First-principles data

## Rh1 Tb1 Zn1 (Pnma), P as a dilute alloying solute
DFT-r2SCAN results
remark: it replaces Rh
heat of solution ΔH_sol at the solubility limit: 0.93 eV
misfit volume ΔV: 1.3 Å³ per solute atom

## Ir1 La1 Si1 (P2₁3), As as a dilute alloying solute
DFT-r2SCAN results
remark: it replaces Si
heat of solution ΔH_sol at the solubility limit: 1.15 eV
misfit volume ΔV: 0.3 Å³ per solute atom

## Ga3 Hf2 (Fdd2), Mo as a dilute alloying solute
DFT-r2SCAN results
remark: it replaces Hf
heat of solution ΔH_sol at the solubility limit: 0.34 eV
misfit volume ΔV: -7.5 Å³ per solute atom

## Co1 Ru1 (Pmma), Cu as a dilute alloying solute
DFT-r2SCAN results
remark: it replaces Co
heat of solution ΔH_sol at the solubility limit: 0.36 eV
misfit volume ΔV: 1.4 Å³ per solute atom

## ErPdAs (Pnma), dilute Al solute
DFT-r2SCAN results
remark: it replaces Er
heat of solution ΔH_sol at the solubility limit: 2.41 eV
misfit volume ΔV: -3.8 Å³ per solute atom

## AlB2-type ScB2 (P6/mmm), dilute Al solute
DFT-r2SCAN results
remark: it replaces Sc
heat of solution ΔH_sol at the solubility limit: 0.58 eV
misfit volume ΔV: -5.0 Å³ per solute atom

## Mn2CoAl (F-43m), dilute As solute
DFT-r2SCAN results
remark: it replaces Al
heat of solution ΔH_sol at the solubility limit: 1.21 eV
misfit volume ΔV: 0.4 Å³ per solute atom
μ_solute: 0.1 μ_B

## A15 V₃Si, Ba as a dilute alloying solute
DFT-r2SCAN results
remark: it replaces Si
heat of solution ΔH_sol at the solubility limit: 4.82 eV
misfit volume ΔV: 8.8 Å³ per solute atom

## B9 N1 Sc1 (R3̄m), Cu as a dilute alloying solute
DFT-r2SCAN results
remark: it replaces Sc
heat of solution ΔH_sol at the solubility limit: 0.06 eV
misfit volume ΔV: -0.2 Å³ per solute atom

## AlB2-type YB₂, dilute tantalum on the yttrium site (TaY)
DFT-r2SCAN results
heat of solution ΔH_sol at the solubility limit: 0.64 eV
misfit volume ΔV: -11.8 Å³ per solute atom

## L10 NiPt (P4/mmm), dilute W solute
DFT-r2SCAN results
remark: it replaces Ni
heat of solution ΔH_sol at the solubility limit: 0.00 eV
misfit volume ΔV: 5.1 Å³ per solute atom
μ_solute: -0.1 μ_B

## L12 NiPt3 (Pm-3m), dilute Al solute
DFT-r2SCAN results
remark: it replaces Ni
heat of solution ΔH_sol at the solubility limit: 0.15 eV
misfit volume ΔV: 1.5 Å³ per solute atom

## Al3 La1 Ni2 (Cmcm), Si as a dilute alloying solute
DFT-r2SCAN results
remark: it replaces Al
heat of solution ΔH_sol at the solubility limit: 0.21 eV
misfit volume ΔV: -4.0 Å³ per solute atom

## L12 TiPt₃ (Pm3̄m), Y as a dilute alloying solute
DFT-r2SCAN results
remark: it replaces Ti
heat of solution ΔH_sol at the solubility limit: 0.07 eV
misfit volume ΔV: 8.2 Å³ per solute atom

## B27 TiSi, Hf as a dilute alloying solute
DFT-r2SCAN results
remark: it replaces Ti
heat of solution ΔH_sol at the solubility limit: 0.20 eV
misfit volume ΔV: 4.9 Å³ per solute atom

## Te1 Zr3 (I4̄), Sb as a dilute alloying solute
DFT-r2SCAN results
remark: it replaces Te
heat of solution ΔH_sol at the solubility limit: -0.03 eV
misfit volume ΔV: 0.8 Å³ per solute atom

## B1 ZrC, Al as a dilute alloying solute
DFT-r2SCAN results
remark: it replaces Zr
heat of solution ΔH_sol at the solubility limit: 2.72 eV
misfit volume ΔV: -4.7 Å³ per solute atom

## alpha-WB (I41/amd), dilute O solute on B's site
DFT-r2SCAN results
heat of solution ΔH_sol at the solubility limit: 4.05 eV
misfit volume ΔV: 3.1 Å³ per solute atom

## O8 Ru3 Ti1 (Immm), Ag as a dilute alloying solute
DFT-r2SCAN results
remark: it replaces Ti
heat of solution ΔH_sol at the solubility limit: 1.93 eV
misfit volume ΔV: 6.2 Å³ per solute atom
μ_solute: 0.3 μ_B

## B2 NiAl, Ru as a dilute alloying solute
DFT-r2SCAN results
remark: it replaces Ni
heat of solution ΔH_sol at the solubility limit: 0.34 eV
misfit volume ΔV: 3.9 Å³ per solute atom

## Cu1 P1 Zr4 (P4/mcc), Mn as a dilute alloying solute
DFT-r2SCAN results
remark: it replaces P
heat of solution ΔH_sol at the solubility limit: -0.40 eV
misfit volume ΔV: 6.1 Å³ per solute atom
μ_solute: 2.8 μ_B

## B12 Y1 (Fm3̄m), Mo as a dilute alloying solute
DFT-r2SCAN results
remark: it replaces Y
heat of solution ΔH_sol at the solubility limit: 2.59 eV
misfit volume ΔV: -5.2 Å³ per solute atom
binding energy E_b of the most strongly bound adjacent solute–vacancy pair: 0.83 eV

## Ge2 Rh2 Th1 (I4/mmm), Ta as a dilute alloying solute
DFT-r2SCAN results
remark: it replaces Rh
heat of solution ΔH_sol at the solubility limit: 0.87 eV
misfit volume ΔV: 6.5 Å³ per solute atom

## Pd3S (Cmcm), dilute Cu solute
DFT-r2SCAN results
remark: it replaces Pd
heat of solution ΔH_sol at the solubility limit: 0.32 eV
misfit volume ΔV: -2.3 Å³ per solute atom